With transition-state theory on optB88-vdW//r2SCAN+rVV10, we obtain for the reaction O-H* + HfCl4 → O-HfCl3* + HCl at a full inhibitor layer of bis(dimethylamino)dimethylsilane (bound by SiMe2(NMe2)2 + H* → SiC4H12N* + C2H7N; 2.0 per nm²), less one molecule per cell, on native oxide of molybdenum, modeled as amorphous MoO₃ with 4.1 OH per nm² (surface cell area 1.46 nm², p = 10 Pa) (remark: not checked against measurements; an unconfirmed saddle; one patch of a glass that a learned potential made; with estimated vibrations) a log10(r_net / s⁻¹) per site at 150 °C, competing reactions neglected of 4.2, a log10(r_net / s⁻¹) per site at 250 °C, competing reactions neglected of 4.1 and a log10(r_net / s⁻¹) per site at 350 °C, competing reactions neglected of 4.1.
Calculations on the reaction MoO2Br* + H2 → (MoO2Br·H2)* (with its H-H bond parted) on m-ZrO₂(1̄11), hydroxylated with 4.5 μ2-OH per nm², bearing the product of O-H* + MoO₂Br₂ → O-MoO₂Br* + HBr (cell footprint 1.33 nm²) with rev-vdW-DF2//r2SCAN+rVV10 (remark: not checked against measurements; a structure isn't fully relaxed) yield a final-state energy with products adsorbed, relative to reactants at infinite separation of 0.38 eV.
Calculations on MoCl5 adsorbed on a full inhibitor layer of (dimethylamino)trimethylsilane (bound by SiMe3(NMe2) → SiC3H9* + C2H6N*; 1.1 per nm²), less one molecule per cell, on (0001)-oriented Ru with a (2×2) superstructure of hcp-bound O (one O per four surface Ru atoms) (surface cell area 1.76 nm², p = 10 Pa) with transition-state theory on rev-vdW-DF2//r2SCAN+rVV10 (remark: not checked against measurements; with estimated vibrations) yield a lg θ_eq for molecular adsorption at 400 °C, with no reactions considered of 0.0.
With transition-state theory on rev-vdW-DF2//r2SCAN+rVV10, we obtain for aniline adsorbed on surface-chlorinated (1̄11)-oriented monoclinic HfO₂ carrying 2.3 terminally bound and 6.9 bridge-bonded Cl per nm² (cell footprint 1.31 nm²) (remark: not checked against measurements; includes the strain of a crowded layer) an E_a(molecular desorption, 250 °C) in the Arrhenius rate law of 0.48 eV, a 150 °C rate constant for desorption as the intact molecule, as log10(k/s⁻¹) of 11.4 and a 250 °C rate constant for desorption as the intact molecule, as log10(k/s⁻¹) of 12.5.